Compound & Space group & Functional & Site moments (Mn) [μB] & Site moments (N) [μB] \\
\hline
Co$_{3}$MnN$_{4}$ & I$\bar{4}$2m & r²SCAN & -1.33 & 0.03 \\